W5Mo2 (C2/m, No. 12)
functional: vdW-DF-C09
remark: doubtful: it includes the strain energy of another functional's geometry
formation energy per atom: 0.00 eV atom⁻¹

rutile vanadium dioxide(100) surface (P4_2/mnm, No. 136), 11.3 Å thick film
functional: DFT (LDA)
remark: doubtful
closest atom–atom distance: 1.714 Å

1T-hafnium disulfide, hafnium-site zirconium, 1/9 substitution
functional: PBE+D3(BJ)
substitution energy E_sub: 0.04 eV

B2 ScRh, neutral vacancy on the rhodium sublattice, periodic cell with 32 atoms
functional: LDA (VWN)
remark: doubtful
net μ_spin per cell: 0.000 Bohr magnetons
largest single-site spin moment (m_max): 0.000 Bohr magnetons

Ru3Sb (Pm-3m, No. 221), neutral ruthenium antisite on the antimony site, supercell size: 32 atoms, chemical potential limit: Sb-rich
functional: MACE-MPA-0 (machine-learned potential)
E_f: -0.84 eV

Hg2Zn3S4Se(010) surface (Imm2, No. 44), 5.9 Å thick film
functional: DFT-HSE06
electron affinity (EA): 3.83 eV

TaSnSe4 (P-3m1, No. 164)
functional: revPBE
near-Fermi-level density of states (DOS, window half-width ≈ 0.4 eV): 0.309 states/eV per atom

Mo (Im-3m), W substituting for Mo, 1 in 32
functional: DFT-PBE
near-Fermi-level density of states (DOS, window half-width ≈ 0.4 eV): 0.672 states/eV per atom

KNbO3 (P4mm)
functional: PBE+D2
computed largest gap near EF: 1.595 eV
computed E_LUMO − E_HOMO: 1.595 eV

ordered Mg0.25Zn0.75O (P3m1, No. 156), neutral vacancy on the magnesium sublattice (site 2 of 2), periodic cell with 48 atoms
functional: DFT-r2SCAN
remark: doubtful: the moment doesn't fit the electron count, so bands are partly filled on this k-mesh
net μ_spin per cell: 1.75 Bohr magnetons
largest single-site spin moment (m_max): 0.307 Bohr magnetons

molybdenum digermanide (MoGe2) (Pnma, No. 62), (001) slab, 8.5 Å thick film
functional: MACE-MPA-0 (machine-learned potential)
surface energy γ: 1.96 J/m^2

calcium iridate (CaIrO3) (Cmcm, No. 63), neutral vacancy on the iridium sublattice, periodic cell with 30 atoms
functional: SCAN
remark: doubtful
near-Fermi-level density of states (DOS, window half-width ≈ 0.4 eV): 0.262 states/eV per atom
degree of spin polarisation around EF: -4.32 %
net μ_spin per cell: 3.868 Bohr magnetons
largest single-site spin moment (m_max): 1.087 Bohr magnetons

Pb2ZrNbO6 (Fm-3m, No. 225)
functional: MS2
remark: doubtful: it includes the strain energy of another functional's geometry
formation energy per atom: -2.23 eV atom⁻¹

MgZnAl4O8 (F-43m, No. 216)
functional: MACE-MPA-0 (machine-learned potential)
compression modulus: 192 GPa

Ti3Mo2WSe12 (P-62m, No. 189)
functional: r2SCAN+rVV10
volume: 21.4 A^3/atom

La2ScS3 (Immm, No. 71)
functional: DFT-PBEsol
mean Sc–neighbor distance (6 nearest neighbors): 2.699 Å

In, (001) film, about 13 Å thick
functional: DFT-PBE
remark: doubtful
near-Fermi-level density of states (DOS, window half-width ≈ 0.2 eV): 0.377 states/eV per atom

ordered Si0.5Ge0.5(001) surface (Pmma, No. 51), slab thickness 16.6 Å, H-passivated
functional: DFT (LDA)
electron affinity (EA): 4.01 eV

MnCoAlSi(110) surface (F-43m, No. 216), 4.0 Å thick film
functional: DFT-PBEsol
remark: doubtful
mean nearest-neighbour distance: 2.377 Å
extent of the slab's atomic coordinates along the surface normal: 2.571 Å
closest atom–atom distance: 2.326 Å

tungsten disilicide (WSi2), film with its surfaces parallel to the (0001) planes, about 9 Å thick, with vanadium in place of the outermost tungsten
functional: DFT-PBEsol
net magnetization: 0.15 Bohr magnetons per atom

HfWN (P31m), C substituting for N (site 1 of 2), 16.7% C
functional: DFT (LDA)
near-Fermi-level density of states (DOS, window half-width ≈ 0.4 eV): 0.304 states/eV per atom

zinc blende Sn0.5Ge0.5
functional: SevenNet-0 (machine-learned potential)
formation energy per atom: 0.04 eV atom⁻¹

Ru3Rh (Pmmn), (010) surface, 8.6 Å film
functional: DFT-PBE
surface energy γ: 2.49 J/m^2

BaCa2F6(10-10) surface (P-3m1, No. 164), 7.0 Å thick film
functional: SevenNet-l3i5 (machine-learned potential)
surface energy γ: 0.50 J/m^2